Simulation summary

r2SCAN+rVV10 gives Co8Al7W (I4/mmm) (close pair) a density of electronic states g(E) within roughly 0.4 eV on either side of the Fermi level of 0.409 states/eV per atom, a spin polarisation of the electronic states near the Fermi level of 46.01 %, a net magnetic moment of the simulation cell (spin only) of 7.998 μB and a maximum site-projected spin moment of 0.748 μB. HSE12s gives Ca5Au4In (P4/mmm) a density of electronic states g(E) within roughly 0.2 eV on either side of the Fermi level of 0.518 states/eV per atom. r²SCAN predicts that the (010) surface of CuSnBiSe3 (P21/m) (8.1 Å film) has a CBM depth below vacuum of 4.35 eV. r²SCAN predicts that the CrB-type HfAl (110) surface (film 6.2 angstroms in thickness) has a work function Φ of 3.41 eV. r²SCAN predicts that the ZrRuFeSn (110) surface (F-43m) (film 11.1 angstroms in thickness) (remark: doubtful) has a ⟨dNN⟩ of 2.692 angstrom, a slab thickness between the outermost nuclei of 9.505 angstrom and a shortest interatomic distance of 2.623 angstrom. HSE06 predicts that a film with its surfaces parallel to the (001) planes of Ti5O2 (t ≈ 8 Å, outermost Ti atoms replaced with Hf) has a density of electronic states g(E) within roughly 0.2 eV on either side of the Fermi level of 0.459 states/eV per atom. WC gives a neutral Cu-site vacancy (VCu) (next to 3 Al, 6 Cu and 3 Pt) in PtCu3Al (R3m) (35-atom cell, chemical potentials of the pure elements) (remark: doubtful: it includes the strain energy of another functional's geometry) a formation energy of 1.26 eV. HSE06 gives CsRbAg6S4 (C2/m) a volume per atom of 32.7 Å3/atom. SG4 gives the AlB3As4 (11-20) surface (R3m) (film 5.2 angstroms in thickness) a density of electronic states g(E) within roughly 0.2 eV on either side of the Fermi level of 0.377 states/eV per atom. r²SCAN gives a neutral Ni-site vacancy (VNi) (site 1 of 4) in RhNi4CuAl6 (Amm2) (24-atom cell, chemical potentials of the pure elements) a formation energy of 1.30 eV. LDA predicts that the (100) surface of UAsTe (P4/nmm) (8.1 Å film) has a total magnetic moment per atom of 0.67 μB/atom. HSE06 predicts that a Sr-for-Rb substitution (SrRb) (next to 3 Bi and 6 K) in Rb2K4SbBi (P-6m2) (12.5% Sr-doped) (remark: doubtful) has a net magnetic moment of the simulation cell (spin only) of 1 μB.